Computed values

Within r2SCAN shifted to the HSE06 gap, GdCd4O10B3 (Cm, no. 8) is found to have a n at 589 nm along the indicatrix axis 12° from the crystallographic c axis of 1.85, an index of refraction along b at a wavelength of 589 nm of 1.88 and a refractive index at 589 nm for light polarized at 22° to a of 1.91. Within r2SCAN+rVV10 shifted to the HSE06 gap, Rb2SeI2Cl4 (I4/m, no. 87) is found to have an ordinary index no at 589 nm (E ⊥ c) of 2.39 and a refractive index n in the crystallographic c direction at λ = 589 nm of 3.74. Cs3Bi2P3S12 (P21/c) was studied in r2SCAN+rVV10 shifted to the HSE06 gap, where its n at 589 nm along the indicatrix axis 5° from the crystallographic c axis equals 2.38, its index of refraction along b at a wavelength of 589 nm equals 2.45 and its refractive index n for 589 nm light polarised nearly normal to the b–c plane equals 2.50. ReGdH9 (P63/mmc, no. 194) was studied in r2SCAN shifted to the HSE06 gap, where its ordinary index no at 589 nm (E ⊥ c) equals 2.49 and its refractive index n in the crystallographic c direction at λ = 589 nm equals 0.56. Within r2SCAN+U+rVV10 shifted to the HSE06 gap, RuNiKCl6 (P312, no. 149) is found to have an ordinary index no at 589 nm (E ⊥ c) of 2.02 and a refractive index n in the crystallographic c direction at λ = 589 nm of 1.87. Within r2SCAN+U shifted to the HSE06 gap, Ce5C2Br9 (Pnma, no. 62) is found to have a real part of the refractive index for E ∥ a at 589 nm of 2.30, an index of refraction along b at a wavelength of 589 nm of 2.21 and a refractive index n in the crystallographic c direction at λ = 589 nm of 2.37. Within r2SCAN shifted to the HSE06 gap, PuLiO4 (P21/c, no. 14) is found to have a refractive index at 589 nm for light polarized at 7° to a of 2.15, an index of refraction along b at a wavelength of 589 nm of 2.23 and a principal refractive index at 589 nm (axis nearly normal to the ab plane) of 2.45. BAsO3 (P-1, no. 2) was studied in r2SCAN+rVV10 shifted to the HSE06 gap, where its index of refraction at 27° to the b-axis for a wavelength of 589 nm equals 1.75, its n at 589 nm along the indicatrix axis 39° from the crystallographic c axis equals 1.86 and its refractive index at 589 nm for light polarized at 29° to a equals 1.88. Within r2SCAN shifted to the HSE06 gap, Sr3O6P (Cmc21, no. 36) is found to have a real part of the refractive index for E ∥ a at 589 nm of 1.69, an index of refraction along b at a wavelength of 589 nm of 1.67 and a refractive index n in the crystallographic c direction at λ = 589 nm of 2.80. BiP4O12 (C2/c) was studied in r2SCAN shifted to the HSE06 gap, where its index of refraction along b at a wavelength of 589 nm equals 1.51, its n at 589 nm along the indicatrix axis 5° from the crystallographic c axis equals 1.25 and its refractive index n for 589 nm light polarised nearly normal to the b–c plane equals 1.96. PbSrSe2 (P4/mmm, no. 123) was studied in r2SCAN shifted to the HSE06 gap with spin–orbit coupling, where its ordinary index no at 589 nm (E ⊥ c) equals 3.87 and its refractive index n in the crystallographic c direction at λ = 589 nm equals 4.01. BiSbO3 (R-3, no. 148) was studied in r2SCAN+rVV10 shifted to the HSE06 gap, where its ordinary index no at 589 nm (E ⊥ c) equals 2.57 and its refractive index n in the crystallographic c direction at λ = 589 nm equals 2.52. In2H3P3O9 (P63/m, no. 176) was studied in r2SCAN shifted to the HSE06 gap, where its ordinary index no at 589 nm (E ⊥ c) equals 1.60 and its refractive index n in the crystallographic c direction at λ = 589 nm equals 1.62. BiBaLiS3 (P21/m, no. 11) was studied in r2SCAN shifted to the HSE06 gap with spin–orbit coupling, where its refractive index at 589 nm for light polarized at 28° to a equals 3.02, its n at 589 nm along the indicatrix axis 43° from the crystallographic c axis equals 3.22 and its index of refraction along b at a wavelength of 589 nm equals 3.32. BiEr2Na3Te6 (C2/m, no. 12) was studied in r2SCAN+rVV10 shifted to the HSE06 gap, where its refractive index n for 589 nm light polarised normal to (001) equals 3.03, its index of refraction along b at a wavelength of 589 nm equals 3.37 and its real part of the refractive index for E ∥ a at 589 nm equals 3.38. SrPb2MgCl8 (P2/m) was studied in r2SCAN shifted to the HSE06 gap with spin–orbit coupling, where its n at 589 nm along the indicatrix axis 27° from the crystallographic c axis equals 1.93, its refractive index at 589 nm for light polarized at 27° to a equals 1.95 and its index of refraction along b at a wavelength of 589 nm equals 1.97. Mg2PbRb3Cl9 (P-3m1, no. 164) was studied in r2SCAN+rVV10 shifted to the HSE06 gap, where its ordinary index no at 589 nm (E ⊥ c) equals 1.77 and its refractive index n in the crystallographic c direction at λ = 589 nm equals 1.79. Tl2NbBr2Cl4 (C2/m) was studied in r2SCAN+rVV10 shifted to the HSE06 gap, where its index of refraction along b at a wavelength of 589 nm equals 2.19, its principal refractive index at 589 nm (axis nearly normal to the ab plane) equals 2.21 and its refractive index at 589 nm for light polarized at 4° to a equals 2.25. Within r2SCAN+rVV10 shifted to the HSE06 gap, AgO2F (P21, no. 4) is found to have a refractive index at 589 nm for light polarized at 41° to a of 2.56, an index of refraction along b at a wavelength of 589 nm of 3.11 and a n at 589 nm along the indicatrix axis 30° from the crystallographic c axis of 4.06. Within r2SCAN+U shifted to the HSE06 gap, Ni3Ba2NaO6 (C2/m, no. 12) is found to have a principal refractive index at 589 nm (axis nearly normal to the ab plane) of 2.49, an index of refraction along b at a wavelength of 589 nm of 2.28 and a refractive index at 589 nm for light polarized at 6° to a of 2.58. Within r2SCAN+U shifted to the HSE06 gap, Ag2FeAlO4 (P-3m1) is found to have an ordinary index no at 589 nm (E ⊥ c) of 2.55 and a refractive index n in the crystallographic c direction at λ = 589 nm of 2.43. Li2CdHfF8 (I-4) was studied in r2SCAN shifted to the HSE06 gap, where its ordinary index no at 589 nm (E ⊥ c) equals 1.52 and its refractive index n in the crystallographic c direction at λ = 589 nm equals 1.54. Mn2TeS6 (C2/m, no. 12) was studied in r2SCAN+rVV10 shifted to the HSE06 gap, where its index of refraction along b at a wavelength of 589 nm equals 3.67, its n at 589 nm along the indicatrix axis 37° from the crystallographic c axis equals 3.51 and its refractive index at 589 nm for light polarized at 50° to a equals 4.20. Within r2SCAN+U+rVV10 shifted to the HSE06 gap, CrMg2I6 (C2/m, no. 12) is found to have a n at 589 nm along the indicatrix axis 19° from the crystallographic c axis of 2.05, a refractive index at 589 nm for light polarized at 21° to a of 2.15 and an index of refraction along b at a wavelength of 589 nm of 2.17. Bi2AlBaLi (I-4m2, no. 119) was studied in r2SCAN+rVV10 shifted to the HSE06 gap, where its ordinary index no at 589 nm (E ⊥ c) equals 4.05 and its refractive index n in the crystallographic c direction at λ = 589 nm equals 4.19. C14H8N6Ni2 (C2/c) was studied in r2SCAN+rVV10 shifted to the HSE06 gap, where its n at 589 nm along the indicatrix axis 31° from the crystallographic c axis equals 1.72, its index of refraction along b at a wavelength of 589 nm equals 1.96 and its refractive index at 589 nm for light polarized at 29° to a equals 2.14. Within r2SCAN shifted to the HSE06 gap, MoBiAgO5 (C2/c, no. 15) is found to have a refractive index at 589 nm for light polarized at 3° to a of 2.16, a principal refractive index at 589 nm (axis nearly normal to the ab plane) of 2.30 and an index of refraction along b at a wavelength of 589 nm of 2.26. PuCs2O2Cl4 (C2/m, no. 12) was studied in r2SCAN+rVV10 shifted to the HSE06 gap, where its refractive index at 589 nm for light polarized at 43° to a equals 1.79, its n at 589 nm along the indicatrix axis 33° from the crystallographic c axis equals 1.80 and its index of refraction along b at a wavelength of 589 nm equals 1.83. Within r2SCAN shifted to the HSE06 gap, InNaP2S7 (C2, no. 5) is found to have a principal refractive index at 589 nm (axis nearly normal to the ab plane) of 2.22, an index of refraction along b at a wavelength of 589 nm of 2.30 and a refractive index at 589 nm for light polarized at 6° to a of 2.35. NpYCs2Se4 (P2/m, no. 10) was studied in r2SCAN+rVV10 shifted to the HSE06 gap, where its principal refractive index at 589 nm (axis nearly normal to the ab plane) equals 2.37, its refractive index at 589 nm for light polarized at 7° to a equals 2.65 and its index of refraction along b at a wavelength of 589 nm equals 2.74. Within r2SCAN shifted to the HSE06 gap, In2PdK3O6 (C2/m, no. 12) is found to have a principal refractive index at 589 nm (axis nearly normal to the ab plane) of 1.99, an index of refraction along b at a wavelength of 589 nm of 2.19 and a refractive index at 589 nm for light polarized at 8° to a of 2.21. C8H9CuN5O3S (P-1) was studied in r2SCAN+rVV10 shifted to the HSE06 gap, where its refractive index at 589 nm for light polarized at 30° to a equals 1.72, its index of refraction at 50° to the b-axis for a wavelength of 589 nm equals 2.06 and its n at 589 nm along the indicatrix axis 42° from the crystallographic c axis equals 2.52.